Formula	Space group	System	Functional	Remark	Result
Mg4VO5	I4/mmm	temperature: 300	Boltzmann equation in PET-OMat, on a structure that the potential relaxed and DFT didn't	-	isotropic average of the lattice thermal conductivity κ_l at 300 K from MLP-based BTE calculations 21.82 W/m·K; highest principal lattice thermal conductivity at 300 K from the Peierls–Boltzmann equation with a machine-learned force field 24.41 W/m·K; MLIP-BTE phonon thermal conductivity at 300 K, minimised over all directions 16.63 W/m·K; κ_ph anisotropy ratio (max/min, 300 K, MLFF + BTE) 1.47; average lattice thermal conductivity without isotope scattering at 300 K from the Boltzmann transport equation with a machine-learned interatomic potential 22.81 W/m·K; average phonon linewidth as a percentage of frequency at 300 K from a BTE calculation with a machine learning potential (MLP) 1.12 %
KAuAl2Te4	I41/acd	temperature: 300	Boltzmann equation in PET-MAD, on a structure that the potential relaxed and DFT didn't	-	isotropic average of the lattice thermal conductivity κ_l at 300 K from MLP-based BTE calculations 0.35 W/m·K; highest principal lattice thermal conductivity at 300 K from the Peierls–Boltzmann equation with a machine-learned force field 0.42 W/m·K; MLIP-BTE phonon thermal conductivity at 300 K, minimised over all directions 0.31 W/m·K; κ_ph anisotropy ratio (max/min, 300 K, MLFF + BTE) 1.36; average lattice thermal conductivity without isotope scattering at 300 K from the Boltzmann transport equation with a machine-learned interatomic potential 0.35 W/m·K; average phonon linewidth as a percentage of frequency at 300 K from a BTE calculation with a machine learning potential (MLP) 5.24 %
Tl6TeO12	R-3	temperature: 300	Boltzmann equation in PET-MAD, on a structure that the potential relaxed and DFT didn't	without scattering by electrons	isotropic average of the lattice thermal conductivity κ_l at 300 K from MLP-based BTE calculations 2.80 W/m·K; highest principal lattice thermal conductivity at 300 K from the Peierls–Boltzmann equation with a machine-learned force field 2.84 W/m·K; MLIP-BTE phonon thermal conductivity at 300 K, minimised over all directions 2.72 W/m·K; κ_ph anisotropy ratio (max/min, 300 K, MLFF + BTE) 1.05; average lattice thermal conductivity without isotope scattering at 300 K from the Boltzmann transport equation with a machine-learned interatomic potential 2.80 W/m·K; BTE-calculated a-axis lattice thermal conductivity κ_L at T = 300 K using a machine learning potential (MLP) 2.84 W/m·K
ZnPtTeO6	P42nm	temperature: 300	Boltzmann equation in PET-MAD, on a structure that the potential relaxed and DFT didn't	-	isotropic average of the lattice thermal conductivity κ_l at 300 K from MLP-based BTE calculations 11.66 W/m·K; highest principal lattice thermal conductivity at 300 K from the Peierls–Boltzmann equation with a machine-learned force field 13.26 W/m·K; MLIP-BTE phonon thermal conductivity at 300 K, minimised over all directions 10.86 W/m·K; κ_ph anisotropy ratio (max/min, 300 K, MLFF + BTE) 1.22; average lattice thermal conductivity without isotope scattering at 300 K from the Boltzmann transport equation with a machine-learned interatomic potential 11.81 W/m·K; average phonon linewidth as a percentage of frequency at 300 K from a BTE calculation with a machine learning potential (MLP) 1.16 %
NaB5C	P4mm	temperature: 300	Boltzmann equation in PET-MAD, on a structure that the potential relaxed and DFT didn't	-	isotropic average of the lattice thermal conductivity κ_l at 300 K from MLP-based BTE calculations 16.03 W/m·K; highest principal lattice thermal conductivity at 300 K from the Peierls–Boltzmann equation with a machine-learned force field 17.28 W/m·K; MLIP-BTE phonon thermal conductivity at 300 K, minimised over all directions 15.41 W/m·K; κ_ph anisotropy ratio (max/min, 300 K, MLFF + BTE) 1.12; average lattice thermal conductivity without isotope scattering at 300 K from the Boltzmann transport equation with a machine-learned interatomic potential 17.75 W/m·K; average phonon linewidth as a percentage of frequency at 300 K from a BTE calculation with a machine learning potential (MLP) 4.73 %
ordered BeSiAs1.5P0.5	Pmm2	temperature: 300	Boltzmann equation in PET-MAD, on a structure that the potential relaxed and DFT didn't	-	isotropic average of the lattice thermal conductivity κ_l at 300 K from MLP-based BTE calculations 101.45 W/m·K; highest principal lattice thermal conductivity at 300 K from the Peierls–Boltzmann equation with a machine-learned force field 118.95 W/m·K; MLIP-BTE phonon thermal conductivity at 300 K, minimised over all directions 68.31 W/m·K; κ_ph anisotropy ratio (max/min, 300 K, MLFF + BTE) 1.74; average lattice thermal conductivity without isotope scattering at 300 K from the Boltzmann transport equation with a machine-learned interatomic potential 102.35 W/m·K; average phonon linewidth as a percentage of frequency at 300 K from a BTE calculation with a machine learning potential (MLP) 0.27 %
AgZn4Pd2AuO8	Pmmm	temperature: 300	Boltzmann equation in PET-MAD, on a structure that the potential relaxed and DFT didn't	-	isotropic average of the lattice thermal conductivity κ_l at 300 K from MLP-based BTE calculations 9.68 W/m·K; highest principal lattice thermal conductivity at 300 K from the Peierls–Boltzmann equation with a machine-learned force field 17.98 W/m·K; MLIP-BTE phonon thermal conductivity at 300 K, minimised over all directions 4.74 W/m·K; κ_ph anisotropy ratio (max/min, 300 K, MLFF + BTE) 3.79; average lattice thermal conductivity without isotope scattering at 300 K from the Boltzmann transport equation with a machine-learned interatomic potential 10.14 W/m·K; average phonon linewidth as a percentage of frequency at 300 K from a BTE calculation with a machine learning potential (MLP) 1.31 %
Zn3P2	P42/nmc	temperature: 300	Boltzmann equation in PET-MAD, on a structure that the potential relaxed and DFT didn't	-	isotropic average of the lattice thermal conductivity κ_l at 300 K from MLP-based BTE calculations 0.78 W/m·K; highest principal lattice thermal conductivity at 300 K from the Peierls–Boltzmann equation with a machine-learned force field 0.85 W/m·K; MLIP-BTE phonon thermal conductivity at 300 K, minimised over all directions 0.64 W/m·K; κ_ph anisotropy ratio (max/min, 300 K, MLFF + BTE) 1.33; average lattice thermal conductivity without isotope scattering at 300 K from the Boltzmann transport equation with a machine-learned interatomic potential 0.78 W/m·K; average phonon linewidth as a percentage of frequency at 300 K from a BTE calculation with a machine learning potential (MLP) 6.85 %